the reaction CH2CC* → CHCC* + H* on Al/Ir-terminated IrAl(110) by rev-vdW-DF2 -> stretched C-H bond length in the TS geometry (bond breaking) 1.60 Å, TS imaginary mode frequency with a frozen slab (absolute value) 898 cm-1, q_ads(TS), net Bader charge -1.39 e, zero-point vibrational energy correction to the forward reaction barrier -0.15 eV
H atom transfer from adsorbed CH3O to the Si-terminated Mo3Si(110) surface, leaving HCHO* by rev-vdW-DF2 -> stretched C-H bond length in the TS geometry (bond breaking) 1.83 Å, TS imaginary mode frequency with a frozen slab (absolute value) 591 cm-1, q_ads(TS), net Bader charge -1.24 e, zero-point vibrational energy correction to the forward reaction barrier -0.19 eV
*CH3CH(CH2)NC(CH3)NCH(CH3)CH3 → *CH3CH(CH3)NC(CH3)NC(CH2)CH3 + *H on the Co/Si-terminated CoSi(100) facet by rev-vdW-DF2 (remark: the barrier may be too low, as DFT didn't follow the whole path) -> stretched C-H bond length in the TS geometry (bond breaking) 1.51 Å, TS imaginary mode frequency with a frozen slab (absolute value) 330 cm-1, q_ads(TS), net Bader charge -0.96 e, zero-point vibrational energy correction to the forward reaction barrier -0.12 eV
*CH3CCH → *CH3CC + *H on the Al/Sc-terminated Al3Sc(111) facet by rev-vdW-DF2 -> stretched C-H bond length in the TS geometry (bond breaking) 1.57 Å, TS imaginary mode frequency with a frozen slab (absolute value) 1105 cm-1, q_ads(TS), net Bader charge -1.90 e, zero-point vibrational energy correction to the forward reaction barrier -0.17 eV
the reaction CHCHCHCHCO* + O* → CCHCHCHCO* + OH* on Rh(111) by rev-vdW-DF2 -> stretched C-H bond length in the TS geometry (bond breaking) 1.40 Å, H–O distance in the transition state, forming bond 1.29 Å, TS imaginary mode frequency with a frozen slab (absolute value) 1717 cm-1, q_ads(TS), net Bader charge -1.21 e, zero-point vibrational energy correction to the forward reaction barrier -0.15 eV
cleavage of hydrogen from surface-bound W(CH3)2, with W(CH2)(CH3) and H both staying adsorbed, on tetragonal WSi2(112) terminated by silicon by rev-vdW-DF2 (remark: the barrier may be too low, as DFT didn't follow the whole path) -> stretched C-H bond length in the TS geometry (bond breaking) 1.80 Å, TS imaginary mode frequency with a frozen slab (absolute value) 664 cm-1, q_ads(TS), net Bader charge -1.33 e, zero-point vibrational energy correction to the forward reaction barrier -0.11 eV
surface reaction CH3NC(CH3)NCH2(ads) + O(ads) → CH3NC(CH3)NCH(ads) + OH(ads) on Ru(0001) by rev-vdW-DF2 -> stretched C-H bond length in the TS geometry (bond breaking) 1.51 Å, H–O distance in the transition state, forming bond 1.27 Å, TS imaginary mode frequency with a frozen slab (absolute value) 1573 cm-1, q_ads(TS), net Bader charge -1.22 e, zero-point vibrational energy correction to the forward reaction barrier -0.17 eV
CH3CH(CH3)CH(CH3)CH3_ads → CH3CH(CH3)C(CH3)CH3_ads + H_ads step on the Ru/Si-terminated surface of CsCl-type RuSi(110) by rev-vdW-DF2 (remark: the barrier may be too low, as DFT didn't follow the whole path) -> stretched C-H bond length in the TS geometry (bond breaking) 1.91 Å, TS imaginary mode frequency with a frozen slab (absolute value) 291 cm-1, q_ads(TS), net Bader charge -0.20 e, zero-point vibrational energy correction to the forward reaction barrier -0.14 eV
surface reaction CH3CH2CHC_ads → CH3CHCHC_ads + H_ads on NiSi(010) terminated by both Ni and Si atoms (axis convention b < a < c) by rev-vdW-DF2 -> stretched C-H bond length in the TS geometry (bond breaking) 1.66 Å, TS imaginary mode frequency with a frozen slab (absolute value) 708 cm-1, q_ads(TS), net Bader charge -1.77 e, zero-point vibrational energy correction to the forward reaction barrier -0.17 eV
cyclo[C(CH)CHCHCHCH](ads) + O(ads) → cyclo[C(C)CHCHCHCH](ads) + OH(ads) on Ir(111) by rev-vdW-DF2 -> stretched C-H bond length in the TS geometry (bond breaking) 1.40 Å, H–O distance in the transition state, forming bond 1.24 Å, TS imaginary mode frequency with a frozen slab (absolute value) 1579 cm-1, q_ads(TS), net Bader charge -0.94 e, zero-point vibrational energy correction to the forward reaction barrier -0.15 eV
the reaction CH3CH(CH3)NCHCNC(CH3)CH3* → CH3CH(CH3)NCHCNC(CH2)CH3* + H* on Ni(111) by rev-vdW-DF2 -> stretched C-H bond length in the TS geometry (bond breaking) 1.42 Å, TS imaginary mode frequency with a frozen slab (absolute value) 737 cm-1, q_ads(TS), net Bader charge -0.81 e, zero-point vibrational energy correction to the forward reaction barrier -0.18 eV
decomposition of adsorbed C2H6 to adsorbed C2H5 and adsorbed H on silicon-terminated TiSi(210) (indexed with b < c < a) by rev-vdW-DF2 -> stretched C-H bond length in the TS geometry (bond breaking) 1.74 Å, TS imaginary mode frequency with a frozen slab (absolute value) 847 cm-1, q_ads(TS), net Bader charge -0.58 e, zero-point vibrational energy correction to the forward reaction barrier -0.18 eV
surface reaction CH2C(ads) + O(ads) → CHC(ads) + OH(ads) on Cu(111) by rev-vdW-DF2 -> stretched C-H bond length in the TS geometry (bond breaking) 1.34 Å, H–O distance in the transition state, forming bond 1.30 Å, TS imaginary mode frequency with a frozen slab (absolute value) 1414 cm-1, q_ads(TS), net Bader charge -1.23 e, zero-point vibrational energy correction to the forward reaction barrier -0.15 eV
reaction iPr-dad* → CH3CH(CH3)NCHCHNC(CH3)CH3* + H* on Al/Co-terminated CoAl(110), iPr-dad: 1,4-diisopropyl-1,4-diazabutadiene by rev-vdW-DF2 -> stretched C-H bond length in the TS geometry (bond breaking) 1.42 Å, TS imaginary mode frequency with a frozen slab (absolute value) 624 cm-1, q_ads(TS), net Bader charge -1.55 e, zero-point vibrational energy correction to the forward reaction barrier -0.14 eV
decomposition of surface-bound CH3CH(CH2)OH to surface-bound CH3C(CH2)OH and hydrogen adatom on Co(0001) by rev-vdW-DF2 -> stretched C-H bond length in the TS geometry (bond breaking) 1.41 Å, TS imaginary mode frequency with a frozen slab (absolute value) 652 cm-1, q_ads(TS), net Bader charge -0.39 e, zero-point vibrational energy correction to the forward reaction barrier -0.16 eV
H atom transfer from adsorbed CH3NCH2 to the Al-terminated RuAl(100) surface, leaving CH3NCH* by rev-vdW-DF2 -> stretched C-H bond length in the TS geometry (bond breaking) 1.63 Å, TS imaginary mode frequency with a frozen slab (absolute value) 713 cm-1, q_ads(TS), net Bader charge -1.60 e, zero-point vibrational energy correction to the forward reaction barrier -0.15 eV